Computed values

According to ωB97M-V/SMD//B3LYP-D4, the aqueous cleavage of the Zn-O bond of Zn(OH)(H2O)2-OGa(OH)2(H2O) (a cluster model of an oxide of In, Ga, Zn or Sn, such as IGZO or ITO) by HF2⁻ (3 further explicit waters, etchant at 1 mol/L, a path on which the metal first binds the new group) (remark: this method missed its lab check; in ωB97M-V/SMD it lies below a neighboring minimum, so is no barrier from that side; includes the metal's uptake of water; the metal may hold too few waters; forms with a further bridge, which can be much lower, were left out) has a ΔG‡ for Zn-O bond cleavage via TS3 measured from the separated reactants at 25 °C of -14.0 kJ/mol.
According to ωB97M-V/C-PCM//B3LYP-D4, the OH⁻ etching of the Si-H bond of the Si(CH3)3-H cluster (model for H-rich SiC or SiCO) in water (plus 3 explicit H2O, etchant conc. 1 M, proceeding associatively) (remark: this method missed its lab check; in ωB97M-V/SMD it lies below a neighboring minimum, so is no barrier from that side) has a Gibbs free energy of TS3 (H transfer) relative to the separated reactants at 25 °C of 23.3 kJ/mol.
At the ωB97M-V/SMD//B3LYP-D4 level, the reaction Si(OH)2F-OH + H3PO4 + H3O⁺ (Si–O cleavage, aq) (1 M pre-complexed etchant, +3 explicit H2O, associative route) (remark: this method missed its lab check) shows a ΔG‡ for Si-O bond cleavage via TS3 measured from the separated reactants at 25 °C of 47.7 kJ/mol and a G_rel of the product complex (25 °C, reference: infinitely separated reactants) of 23.2 kJ/mol.
According to LC-ωPBE-D3(BJ)/SMD//B3LYP-D4, the aqueous cleavage of the Ga-P bond of Ga(OH)2(H2O)-PH2 (a cluster model of GaP) by HF (no further explicit waters, etchant at 1 mol/L, a path on which the metal first binds the new group) (remark: this method missed its lab check; in ωB97M-V/SMD it lies below a neighboring minimum, so is no barrier from that side; includes the metal's uptake of water; the metal may hold too few waters) has a ΔG‡ for Ga-P bond cleavage via TS3 measured from the separated reactants at 25 °C of -31.6 kJ/mol.
According to LC-ωPBE-D3(BJ)/SMD//B3LYP-D4, the aqueous cleavage of the Ge-Ge bond of Ge(OGeH3)3-GeH3 (a cluster model of germanium under its native oxide) by F⁻ (plus 3 explicit H2O, etchant conc. 1 M, proceeding associatively) (remark: this method missed its lab check; the vibrations don't confirm a saddle) has a ΔG(TS3, Ge–O formation) vs. separated reactants at 25 °C of 154.5 kJ/mol.
At the ωB97M-V/C-PCM//B3LYP-D4 level, OH⁻ attack on a SiF3-N(CH3)SiH3 cluster representing SiCN with Si–N bond rupture in aqueous medium (plus 3 explicit H2O, etchant conc. 1 M, proceeding associatively) (remark: this method missed its lab check; in ωB97M-V/SMD it lies below a neighboring minimum, so is no barrier from that side) shows a Gibbs free energy of TS3 (H transfer) relative to the separated reactants at 25 °C of -28.2 kJ/mol and a ΔG_TS4 relative to the sum of the isolated reactants (Si-N scission, T = 25 °C) of -47.3 kJ/mol.
According to ωB97M-V/C-PCM//B3LYP-D4, cleavage of the Si-Si linkage in the Si cluster model SiH3-SiH3 by aqueous F⁻ (plus 2 explicit H2O, etchant conc. 1 M, proceeding associatively) (remark: this method missed its lab check; no saddle was found, so a constrained structure stands in for it) has a ΔG(TS3, Si–O formation) vs. separated reactants at 25 °C of 67.0 kJ/mol.
At the LC-ωPBE-D3(BJ)/SMD//B3LYP-D4 level, the aqueous cleavage of the Si-O bond of SiF3-OSi(OH)3 (a cluster model of SiO2) by H3PO4 with H3O⁺ (3 further explicit waters, etchant at 1 mol/L, its parts already together, associative path) (remark: this method missed its lab check; in ωB97M-V/SMD it lies below a neighboring minimum, so is no barrier from that side; a structure keeps a stray imaginary mode; the vibrations don't confirm a saddle) shows a Gibbs free energy of TS3 (H transfer) relative to the separated reactants at 25 °C of 38.0 kJ/mol.
According to LC-ωPBE-D3(BJ)/SMD//B3LYP-D4, Si–Sb bond rupture of SiF3–SbH2, a Si:Sb cluster model, by water-solvated HF2⁻ (plus 3 explicit H2O, etchant conc. 1 M, proceeding associatively) (remark: this method missed its lab check; the vibrations don't confirm a saddle) has a ΔG‡ for Si-Sb bond cleavage via TS3 measured from the separated reactants at 25 °C of 17.5 kJ/mol.
According to LC-ωPBE-D3(BJ)/SMD//B3LYP-D4, the aqueous cleavage of the Si-Si bond of Si(OH)-Si at a corner of a ten-atom cage cut from silicon and capped with H, as on a (111) face (a cluster model of silicon) by water (helped by H3PO4) (3 further explicit waters, etchant at 1 mol/L, associative path) (remark: this method missed its lab check; in ωB97M-V/SMD it lies below a neighboring minimum, so is no barrier from that side) has a Gibbs free energy of TS3 (2 H transfers) relative to the separated reactants at 25 °C of 111.1 kJ/mol.
According to PBE0-D3(BJ)/SMD//B3LYP-D4, HF2⁻ attack on a Hf(OH)3-OHf(OH)3 cluster representing HfO2 with Hf–O bond rupture in aqueous medium (with 2 extra explicit water molecules and 1 M etchant, route where the new group first attaches to the metal) (remark: this method missed its lab check; includes the metal's uptake of water; the metal may hold too few waters; forms with a further bridge, which can be much lower, were left out) has a ΔG(TS3, Hf–F formation) vs. separated reactants at 25 °C of -75.3 kJ/mol.
At the ωB97M-V/C-PCM//B3LYP-D4 level, the aqueous cleavage of the Si-N bond of Si(OSi(OH)3)(OH)2-NHSiH3 (a cluster model of nitride with silica on it) by F⁻ with NH4⁺ (1 M pre-complexed etchant, +3 explicit H2O, associative route) (remark: this method missed its lab check; in ωB97M-V/SMD it lies below a neighboring minimum, so is no barrier from that side) shows a Gibbs free energy of TS3 (H transfer) relative to the separated reactants at 25 °C of 20.2 kJ/mol and a ΔG_TS4 relative to the sum of the isolated reactants (Si-N scission, T = 25 °C) of 26.2 kJ/mol.
According to LC-ωPBE-D3(BJ)/SMD//B3LYP-D4, the wet-etch step in which HF in water breaks the Ga-As bond of the GaAs cluster model Ga(OH)2(H2O)-AsH2 (without additional explicit water molecules, etchant 1 mol L⁻¹, route in which the metal binds the incoming group first) (remark: this method missed its lab check; in ωB97M-V/SMD it lies below a neighboring minimum, so is no barrier from that side; the vibrations don't confirm a saddle; includes the metal's uptake of water; the metal may hold too few waters) has a ΔG‡ for Ga-As bond cleavage via TS3 measured from the separated reactants at 25 °C of -17.2 kJ/mol.